At the r2SCAN+rVV10 level, the etch step *Ta + *OH + HCl(g) + H2O(g) → *Ta-Cl + H2O(g) + H2O(g) (HCl turning OH into H2O, with H2O as the proton's relay) on a-Ta2O5 with 4.7 surface OH sites per nm² (at a site with one Ta that starts bonded to O at 1.90, O at 1.90, O at 1.90, O at 2.04, O at 2.09 and O at 2.10 Å, 1.27 nm² cell) (remark: one patch of a glass that a learned potential made; the saddle covers only a later part of the step; the surface is metastable, as it has a lower form) shows a computed energy gap Eg of the thin slab with its surface states at the transition state of 2.84 eV.
At the rev-vdW-DF2//r2SCAN+rVV10 level, the reaction AlCl3 → AlCl2* + Cl* (dissociative adsorption) on adsorbate-free Co(0001) (0.84 nm² cell) (remark: r2SCAN+rVV10 missed its lab check on barriers; a barrierless path may exist; a higher saddle may lie on the way; the saddle covers only a later part of the step; the saddle may be that of another motion) shows an activation energy from the start of the reaction path of 0.02 eV and an ETS relative to separated reactants of -1.88 eV.
According to DD-r2SCAN, the (S_Ge–O_i) defect complex in diamond-cubic Ge [No. 227] (in its lowest form at each charge) has an Ω_rel for q = +1 with EF at the valence-band maximum of 18.1 Å^3, a relaxation volume (charge state +1, electron reservoir at the CBM) of 25.9 Å^3, a biaxial strain coefficient of the defect formation energy ((001) plane, tensile positive), lowest value over all orientations, charge state +1, Fermi energy at the valence-band edge of -121 meV/%, an upper bound over defect orientations of the formation energy change per unit tensile biaxial strain in the (001) plane, charge +1, Fermi level at VBM of -102 meV/%, a strain derivative of the defect formation energy for uniaxial stress along [110] (tensile strain positive), charge state +1, EF at the VBM, minimum over defect orientations of -138 meV/% and a max ∂E_form/∂ε for [110] uniaxial stress, tension positive, maximum taken over orientations, charge state q = +1, εF = VBM of 19 meV/%.
At the level of a mean-field microkinetic model on r2SCAN+rVV10//rev-vdW-DF2 (worse than guessing on published processes), thermal ALD of Ru on Ru(10-11) from Ru(PhEt)(chd), then O2, then H2 (doses: 10 Pa for 2 s then 100 Pa for 10 s then 100 Pa for 10 s, with 5 s purges, PhEt: ethylbenzene, chd: 1,3-cyclohexadiene) (remark: this model missed its lab check; the model has no sink for the precursor's carbon, so any that stays limits growth; saturation is unsure, as dense layers rebuild the surface) shows a low-temperature edge of the ALD window for temperatures scanned from 50 to 400 °C of 150 °C.
According to DFT (PBEsol), the band of the C-C stretch of CH3 bonded to C (mixed with the C-C stretch of CH2 bonded to C and Si; one mode per cell) at the reacting site after the step Si-H* + Si(nPr)Cl3 → Si-Si(nPr)Cl2* + HCl on Si(100)-(2×1), with one H on each dimer atom (1.2 nm² cell) (remark: not checked against measurements; the product may have lower forms) has an out-of-plane IR intensity per cell of 0.0 km/mol.
According to LDA on r2SCAN+rVV10 geometries, Li in place of Al at the 180° domain wall on (10-10) in wurtzite AlN (the zigzag inversion boundary IDB*, charge -2, one defect per 185 Å² of wall, wall moving held flat) (remark: not checked against measurements) has a domain-wall motion barrier without the defect, for the same wall area of 5.791 eV.
At the rev-vdW-DF2 + harmonic transition-state theory level, subsurface F migration toward the Si-terminated (112) surface of tetragonal-phase WSi2 (the most weakly bound atom of an adsorbed layer of 4.8 F atoms/nm² (4 per cell), with the others left on the surface, from its most stable site up to 2.15 Å deep to that on the surface) (remark: not checked against measurements; a host atom moved far off its site; the saddle leads to a state with another adatom moved) shows a log10 k (k in s⁻¹) at 200 °C of 2.3, a log10 k (k in s⁻¹) at 300 °C of 4.2 and a log10 k (k in s⁻¹) at 400 °C of 5.5.
According to r2SCAN+rVV10//rev-vdW-DF2, the transfer of one hydrogen atom from HCOOH* to the surface, leaving HCOO*, on Rh(211) initially covered with 1.7 Cp rings/nm² (1.78 nm² cell) (remark: not checked against measurements; the search may have missed a lower arrangement of the layer; the slab's lower magnetic state isn't used) has a ΔE of reaction with adsorbates at infinite separation of -1.08 eV.
According to hybrid DFT (HSE06), Pd_Zr in monoclinic O2Zr (charge -1, spin 1/2, about C1 symmetry, nucleus: Zr with 7 O at 2.00 to 2.32 Å, 3.94 Å from the atom with the most spin) (remark: hardly checked against measurements for such a metal; the isotropic part lacks core polarization) has an axial hyperfine parameter b of ⁹¹Zr (defined by A∥ = a + 2b) of -1.34 MHz.
According to r2SCAN with half a core hole, an O atom (neighbours Ga at 1.84 Å (which has 4 O), Ga at 2.08 Å (5 O), In at 2.18 Å (6 O)) in amorphous phase of In-Ga-Zn-O with 1:3:2 cation stoichiometry (defect-free, quenched sample 6, 1 eV broadening, energy scale calibrated to ZnO's measured peak) (remark: such values missed their lab check; a learned potential made the glass) has an O K-edge XANES onset energy at σ = 0.25 Mb of 532.16 eV, an intensity-weighted mean energy of the O K-edge absorption (528–548 eV) of 538.54 eV, an O K-edge XAS peak position (1st of 2 peaks) of 535.0 eV and an E_peak (O K-edge XAS, 2nd of 2 peaks) of 540.3 eV.
At the DFT (PBEsol) level, the band of the Si-O stretch of O bonded to Ga and Si (one mode per cell) at the reacting site after the step O-SiH2(NHtBu)* + H2O → O-SiH2(OH)* + tBuNH2 (earlier: SiH2(NHtBu)2 binds at O-H and loses NHtBu as tBuNH2) on amorphous InGaZnO4 surface model (OH coverage = 6.9 nm⁻²) (1.2 nm² cell) (remark: such values missed their lab check in r2SCAN+rVV10; one small patch, and a learned potential made the glass; the product may have lower forms) shows a harm. freq. of 984 cm-1.
At the hybrid DFT (HSE06) level, Ga on Al's site next to Mg on Al's site in θ-Al2O3 [C2/m] (charge 0, spin 1/2, on the Al site with 4 O at a mean 1.77 Å and the Al site with 6 O at a mean 1.93 Å, about C1 symmetry, nucleus: Al with 4 O at 1.73 to 1.82 Å, 1.82 Å from the atom with the most spin) (remark: HSE06, which gave the structure, may spread the hole too far) shows a ²⁷Al quadrupolar coupling constant of 10.1 MHz, a η of 0.38, a ∫(ρ↑ − ρ↓) dV over the atom's Voronoi cell of -0.004 electrons, a PAW-sphere s spin population of the atom of -0.003 electrons, an atomic p spin population ρp (PAW sphere) of -0.005 electrons and a d-projected spin magnetization within the atom's PAW sphere of 0.001 electrons.